Computed values

## Mg2ZnIn8 (space group P4/mmm, no. 123), point defect O(i)⁰, 33-atom supercell, elemental reference states
GGA-PBEsol results
formation energy: -2.73 eV

## Fe2Ni3Cu (space group P4/mmm), (110) surface, 3.5 Å film
r2SCAN meta-GGA results
magnetic moment: 1.46 μB per atom

## Sc2O2ClBr, point defect Te(Br) in a sheet, substitution level 1/4
MS-PBEl results
theoretical widest gap near the Fermi level: 1.827 eV
theoretical gap between filled and empty levels: 0.440 eV

## Ca4InSb (space group P4/mmm, no. 123), (101) surface, 12.9 Å slab
MS-PBEl results
electron affinity: 2.22 eV

## Ba2SnTiO6 (space group Fm-3m, no. 225), point defect Ga(Ti), substitution level 1/4
GGA-PBEsol results
substitution energy: 6.05 eV

## Sc2Cu3 (space group I4/mmm, no. 139)
GGA-PBEsol results
bulk modulus: 107 GPa

## Fe5Ir (space group P4/mmm, no. 123)
HSE06 hybrid DFT results
magnetic moment: 2.60 μB per atom

## CsTl3Cd2Ti2O8 (space group P-4, no. 81)
GGA-PBEsol results
onset of strong absorption (10 per μm): 2.724 eV
reflectance at 589 nm: 19.73 %
refractive index at 589 nm: 2.598
extinction coefficient at 589 nm: 0.000
refractive index at 193 nm: 2.010
extinction coefficient at 193 nm: 1.488